First-principles data

Y$_2$Mg$_3$Ag$_2$ [C2/m] / DFT (r2SCAN) / Y-site V$_{zz}$: -2.26 ×10²¹ V/m² / electric field gradient asymmetry η at the yttrium nucleus: 0.51 / Ag-site V$_{zz}$: -4.79 ×10²¹ V/m² / electric field gradient asymmetry η at the silver nucleus: 0.25
U$_2$Pd$_2$In [P4/mbm] / DFT (r2SCAN) / Pd-site V$_{zz}$: 10.2 ×10²¹ V/m² / electric field gradient asymmetry η at the palladium nucleus: 0.92 / size of the Pd NMR quadrupolar coupling C$_Q$: 163 MHz / highest pure quadrupole resonance frequency of palladium: 43.8 MHz / In-site V$_{zz}$: 4.50 ×10²¹ V/m² / electric field gradient asymmetry η at the indium nucleus: 0.00
pyrite copper ditelluride / DFT (r2SCAN) / Cu-site V$_{zz}$: 0.61 ×10²¹ V/m² / electric field gradient asymmetry η at the copper nucleus: 0.00 / size of the Cu NMR quadrupolar coupling C$_Q$: 3.22 MHz / highest pure quadrupole resonance frequency of copper: 1.61 MHz / Te-site V$_{zz}$: 42.2 ×10²¹ V/m² / electric field gradient asymmetry η at the tellurium nucleus: 0.00
scheelite yttrium niobate / DFT (r2SCAN) / O-site V$_{zz}$: 1.56 ×10²¹ V/m² / electric field gradient asymmetry η at the oxygen nucleus: 0.17 / size of the O NMR quadrupolar coupling C$_Q$: 0.967 MHz / highest pure quadrupole resonance frequency of oxygen: 0.289 MHz
K$_5$AtCl$_4$ [R-3m] / r²SCAN+rVV10 / At-site V$_{zz}$: 24.4 ×10²¹ V/m² / electric field gradient asymmetry η at the astatine nucleus: 0.00
Zr$_2$NbSn [P4/mmm] / DFT (r2SCAN) / Zr-site V$_{zz}$: -5.80 ×10²¹ V/m² / electric field gradient asymmetry η at the zirconium nucleus: 0.33 / size of the Zr NMR quadrupolar coupling C$_Q$: 24.7 MHz / highest pure quadrupole resonance frequency of zirconium: 7.26 MHz / Nb-site V$_{zz}$: -3.00 ×10²¹ V/m² / electric field gradient asymmetry η at the niobium nucleus: 0.00
Y2Mo2Si2C [C2/m] / DFT (r2SCAN) / Si-site V$_{zz}$: 2.37 ×10²¹ V/m² / electric field gradient asymmetry η at the silicon nucleus: 0.47 / C-site V$_{zz}$: -3.08 ×10²¹ V/m² / electric field gradient asymmetry η at the carbon nucleus: 0.55
Y$_2$NiCoO$_6$ [P2$_1$/c] / r²SCAN+U / Y-site V$_{zz}$: -6.55 ×10²¹ V/m² / electric field gradient asymmetry η at the yttrium nucleus: 0.15 / Ni-site V$_{zz}$: 1.75 ×10²¹ V/m² / electric field gradient asymmetry η at the nickel nucleus: 1 / size of the Ni NMR quadrupolar coupling C$_Q$: 6.86 MHz / highest pure quadrupole resonance frequency of nickel: 3.96 MHz